Compound & Case & Theory & Remark & Segregation energy from the film's middle (negative if favorable) [eV per N] \\
\hline
vacuum-separated HfO2 (001) slab containing 6 cation layers and constructed from the monoclinic structure (space group P21/c) & 2×1 cell, bare, doped with 1 N for O and 1 F for O per 53 Å² cell, dopants in the outermost cation layer & r2SCAN+rVV10 & this method missed its lab check & -0.921 \\